compound, symmetry, system, method, result
Tl2TeO4, "C2/c, no. 15", temperature: 300, DFT (r2SCAN), "fractional four-phonon contribution to the inverse lifetime of heat-carrying phonons at 300 K from Boltzmann transport theory at the r2SCAN level 13 %; Λ50 at 300 K (phonon BTE, r2SCAN) 3.6 nm"
NaLiTa2O4 (sodium lithium tantalum oxide), "R3m, no. 160", temperature: 300, DFT (r2SCAN), "fractional four-phonon contribution to the inverse lifetime of heat-carrying phonons at 300 K from Boltzmann transport theory at the r2SCAN level 13 %; Λ50 at 300 K (phonon BTE, r2SCAN) 39.2 nm"
AgGaSe2O6, "P-3m1, no. 164", temperature: 300, DFT (r2SCAN), "fractional four-phonon contribution to the inverse lifetime of heat-carrying phonons at 300 K from Boltzmann transport theory at the r2SCAN level 27 %; Λ50 at 300 K (phonon BTE, r2SCAN) 2.1 nm"
MgNb2O4 (magnesium niobium oxide), "Pmma, no. 51", temperature: 300, DFT (r2SCAN), "fractional four-phonon contribution to the inverse lifetime of heat-carrying phonons at 300 K from Boltzmann transport theory at the r2SCAN level 3 %; Λ50 at 300 K (phonon BTE, r2SCAN) 39.4 nm"
arsenopyrite-type RhP2, -, -, DFT (r2SCAN), fractional four-phonon contribution to the inverse lifetime of heat-carrying phonons at 300 K from Boltzmann transport theory at the r2SCAN level 2 %
KLa2PaO6, P-3m1, temperature: 300, DFT (r2SCAN), "fractional four-phonon contribution to the inverse lifetime of heat-carrying phonons at 300 K from Boltzmann transport theory at the r2SCAN level 8 %; Λ50 at 300 K (phonon BTE, r2SCAN) 15.7 nm"
ThLa2O4I2, "I4/mmm, no. 139", temperature: 300, r²SCAN+D4, "fractional four-phonon contribution to the inverse lifetime of heat-carrying phonons at 300 K from Boltzmann transport theory at the r2SCAN level 5 %; Λ50 at 300 K (phonon BTE, r2SCAN) 46.1 nm"
AlZrF7 (aluminum zirconium fluoride), "Cmme, no. 67", temperature: 300, DFT (r2SCAN), "fractional four-phonon contribution to the inverse lifetime of heat-carrying phonons at 300 K from Boltzmann transport theory at the r2SCAN level 11 %; Λ50 at 300 K (phonon BTE, r2SCAN) 8.9 nm"
YLaO2Te, "P4/nmm, no. 129", temperature: 300, DFT (r2SCAN), "fractional four-phonon contribution to the inverse lifetime of heat-carrying phonons at 300 K from Boltzmann transport theory at the r2SCAN level 10 %; Λ50 at 300 K (phonon BTE, r2SCAN) 7.9 nm"
Zn3Ca3Te2O12, "Ia-3d, no. 230", temperature: 300, DFT (r2SCAN), fractional four-phonon contribution to the inverse lifetime of heat-carrying phonons at 300 K from Boltzmann transport theory at the r2SCAN level 4 %
Na3ScCl6 (sodium scandium chloride), "R-3, no. 148", temperature: 300, DFT (r2SCAN), "fractional four-phonon contribution to the inverse lifetime of heat-carrying phonons at 300 K from Boltzmann transport theory at the r2SCAN level 14 %; Λ50 at 300 K (phonon BTE, r2SCAN) 17.6 nm"
LuSF, "P4/nmm, no. 129", temperature: 300, DFT (r2SCAN), "fractional four-phonon contribution to the inverse lifetime of heat-carrying phonons at 300 K from Boltzmann transport theory at the r2SCAN level 7 %; Λ50 at 300 K (phonon BTE, r2SCAN) 17.0 nm"